| Formula | Case | Method | Result |
|---|---|---|---|
| gaseous CrO2(OEt)2 | name: diethoxodioxochromium | ωB97M-V//ωB97X-D3(BJ) | Cr(3d) character of the attached electron's orbital at the anion's equilibrium geometry 63 %; O(2p) character of the attached electron's orbital at the anion's equilibrium geometry 29 %; weight of the relaxed anion's excess-electron orbital outside the span of the occupied free-atom shells 6 %; r_rms of the extra electron's orbital in the relaxed anion 1.3 angstrom |
| gaseous CrCpF | name: (cyclopentadienyl)fluorochromium | ωB97M-V//ωB97X-D3(BJ) | Cr(3d) character of the attached electron's orbital at the anion's equilibrium geometry 52 %; Cr(4s) character of the attached electron's orbital at the anion's equilibrium geometry 34 %; C(2p) character of the attached electron's orbital at the anion's equilibrium geometry 9 %; r_rms of the extra electron's orbital in the relaxed anion 1.7 angstrom |